Simulation summary

CdZn5S6 (Pmm2) by r²SCAN => computed E$_g$^dir 2.358 eV